First-principles data

compound & symmetry & system & functional & remark & result \\
\hline
Zr₆GeBi₂(10-10) surface & P-62m, #189 & 6.6 Å film & DFT-PBEsol & doubtful: the average over energy may be far from the value at the Fermi level itself, and can even change the other way & N(E) within ~0.2 eV of E_F 1.053 states/eV per atom \\
CaNiO₃(11-20) surface & R-3c, #167 & 5.3 Å film & DFT-PBEsol & - & N(E) within ~0.2 eV of E_F 0.438 states/eV per atom \\
HfTi₂C₂N(110) surface & I4mm, #107 & 8.8 Å film & DFT-r2SCAN & - & N(E) within ~0.2 eV of E_F 0.225 states/eV per atom \\
BaAuZnIn & R3m, #160 & - & optPBE-vdW & - & N(E) within ~0.2 eV of E_F 0.755 states/eV per atom; average Fermi velocity 3.885 10⁵ m/s \\
CdZnO₂ & Cmc2₁, #36 & - & DFT-PBEsol & - & N(E) within ~0.2 eV of E_F 0.042 states/eV per atom \\
Sc4PdNi3 & R-3m & (10-10) surface, 3.9 Å film & DFT-r2SCAN & - & N(E) within ~0.2 eV of E_F 0.746 states/eV per atom \\
CaYPt2 & - & (110) film, about 10 Å thick (on the ordered crystal's own axes), with Sc for the outermost Ca & HISS & - & N(E) within ~0.2 eV of E_F 0.449 states/eV per atom \\
Ag3Cu2 & R-3m & (10-11) surface, 12.0 Å film & DFT (LDA) & - & N(E) within ~0.2 eV of E_F 0.292 states/eV per atom \\
CrCo₅Al₄(101) surface & P4/mmm, #123 & 11.1 Å film & DFT-r2SCAN & - & N(E) within ~0.2 eV of E_F 0.494 states/eV per atom; spin polarisation near the Fermi level 35.61 %; maximum site-projected spin moment 2.166 μ_B \\
Ti₂Sn₂SSe₇ & Cm, #8 & isolated sheet, 1 layer & r2SCAN+D3(BJ) & - & N(E) within ~0.2 eV of E_F 0.169 states/eV per atom \\
Hf₂ZrNbN₄(11-20) surface & R-3m, #166 & 4.7 Å film & DFT-PBEsol & - & N(E) within ~0.2 eV of E_F 0.615 states/eV per atom \\
CsCl-type ScZn(110) surface & - & 7.0 Å film & DFT (LDA) & - & N(E) within ~0.2 eV of E_F 1.038 states/eV per atom \\
Pt₄Cu₅(001) surface & I4/mmm, #139 & 5.7 Å film & WC & - & N(E) within ~0.2 eV of E_F 0.962 states/eV per atom \\
Ag₃Cu & P4/nmm, #129 & - & mTASK & - & N(E) within ~0.2 eV of E_F 0.253 states/eV per atom \\
MgRh₂Al & P4/mmm, #123 & - & r2SCAN+SOC & - & N(E) within ~0.2 eV of E_F 0.270 states/eV per atom; average Fermi velocity 7.704 10⁵ m/s \\
MgSc₂Zn(110) surface & P4mm, #99 & 4.4 Å film & AM05 & - & N(E) within ~0.2 eV of E_F 1.257 states/eV per atom \\
VPt₃Zn₂(110) surface & P4/mmm, #123 & 7.8 Å film & vdW-DF3-opt1 & - & N(E) within ~0.2 eV of E_F 0.775 states/eV per atom \\
Ca6ZnGa & I4/mmm & (100) surface, 5.2 Å film & DFT-r2SCAN & - & N(E) within ~0.2 eV of E_F 0.738 states/eV per atom \\
ZrCuGa & F-43m & (110) surface, 6.3 Å film & DFT-PBEsol & - & N(E) within ~0.2 eV of E_F 0.851 states/eV per atom \\
ScPdIn2 & Cmcm & (001) surface, 14.5 Å film & r2SCAN+D3(BJ)-ATM & - & N(E) within ~0.2 eV of E_F 0.439 states/eV per atom \\
HgSnBi₂ & Fm-3m, #225 & - & DFT-r2SCAN & doubtful & N(E) within ~0.2 eV of E_F 0.638 states/eV per atom; average Fermi velocity 8.573 10⁵ m/s \\
CV2 & Pbcn & (001) surface, 12.5 Å film & r2SCAN+D3(BJ) & - & N(E) within ~0.2 eV of E_F 0.418 states/eV per atom \\
Co₂Ge₃(010) surface & C2/c, #15 & 9.9 Å film & DFT-HSE06 & - & N(E) within ~0.2 eV of E_F 0.280 states/eV per atom \\
Ir₄Co(110) surface & I4/m, #87 & 4.2 Å film & DFT-HSE06 & - & N(E) within ~0.2 eV of E_F 0.499 states/eV per atom; spin polarisation near the Fermi level 2.03 %; maximum site-projected spin moment 2.434 μ_B \\
VWPd4 & P4/mmm & - & DFT-HSE06 & - & N(E) within ~0.2 eV of E_F 0.669 states/eV per atom \\
LaPtGe2 & Cmcm & (001) surface, 6.6 Å film & DFT-HSE06 & - & N(E) within ~0.2 eV of E_F 0.589 states/eV per atom \\
Zr6PdSe2 & - & (10-10) film, about 13 Å thick (on the ordered crystal's own axes) & MS-B86bl & - & N(E) within ~0.2 eV of E_F 0.926 states/eV per atom \\
CuAl2-type Cr₂B(101) surface & - & 11.4 Å film & DFT-HSE06 & - & N(E) within ~0.2 eV of E_F 0.490 states/eV per atom \\
TiNiCuAl(110) surface & F-43m, #216 & 4.2 Å film & r2SCAN+rVV10 & - & N(E) within ~0.2 eV of E_F 0.569 states/eV per atom \\
VMoAs₄ & Cm, #8 & - & DFT-PBEsol & - & N(E) within ~0.2 eV of E_F 0.542 states/eV per atom; arithmetic mean of the Voigt and Reuss shear moduli 93.38 GPa; Young's modulus E in the Hill approximation 230.5 GPa; ν_H 0.234; aggregate compressional wave velocity V_P 5.918 km/s; polycrystalline transverse sound velocity 3.486 km/s \\
V2S & P4/nmm & sheet, 1 layer & r2SCAN+D3(BJ) & - & N(E) within ~0.2 eV of E_F 0.780 states/eV per atom \\
Ti2W & P21/m & (010) surface, 4.5 Å film & DFT-PBEsol & - & N(E) within ~0.2 eV of E_F 1.555 states/eV per atom \\